| formula | space group | case | method | remark | result |
|---|---|---|---|---|---|
| WMoSi4 | P4/mmm | neutral Si-on-Mo antisite, 24-atom cell | GGA-PBE | - | mean outward shift of the defect site's first shell of neighbours 0.027 Å; largest shift of a host atom 0.036 Å |
| TiTa | Cmmm | - | PET-MAD-S 1.6 (machine-learned potential) | doubtful: it relaxed to a cell whose proportions differ from the given one's by over 8% | volume 17.6 Å³/atom |